Computed values

When MgMo2O4 (Fd-3m) (start: r²SCAN) is calculated with spin-polarised G0W0@r²SCAN, the energy of the lowest unoccupied d state above the CBM (G0W0 from r2SCAN) is 0.00 eV.

We ran spin-polarised G0W0@r²SCAN on alpha-V2CuO6 and found that its energy of the lowest unoccupied d state above the CBM (G0W0 from r2SCAN) is 0.00 eV.

When VCaO2 (R-3m) (start: r²SCAN) is calculated with spin-polarised G0W0@r²SCAN, the energy of the lowest unoccupied d state above the CBM (G0W0 from r2SCAN) is 0.06 eV.

We ran spin-polarised G0W0@r²SCAN on Cu3SiO4 (I-42m) and found that its energy of the lowest unoccupied d state above the CBM (G0W0 from r2SCAN) is 0.00 eV.

We ran spin-polarised G0W0@r²SCAN on orthorhombic VCrO4 (Cmcm) (start: r²SCAN) and found that its energy of the lowest unoccupied d state above the CBM (G0W0 from r2SCAN) is 0.00 eV.

When VB2O4 (C2/c) (start: r²SCAN) is calculated with spin-polarised G0W0@r²SCAN, the energy of the lowest unoccupied d state above the CBM (G0W0 from r2SCAN) is 0.00 eV.